Computed values

When trigonal Al₃CN₂Ti₉ in P3̄m1 is calculated with LDA (remark: doubtful: it includes the strain energy of another functional's geometry), the formation energy referenced to the Pm3̄m phases of Ti₃AlN and Ti₃AlC is -1.152 meV per atom.